Calculated properties

## RbLi5O6 in No. 44
r²SCAN results
remark: doubtful: the cell and its end members may not have kept one structure
alloy formation enthalpy from the Immm parent compounds RbO and LiO: 109.5 meV/atom

## Rb5LiO6 in Imm2
r²SCAN results
remark: doubtful: the cell and its end members may not have kept one structure
alloy formation enthalpy from the Immm parent compounds RbO and LiO: 29.60 meV/atom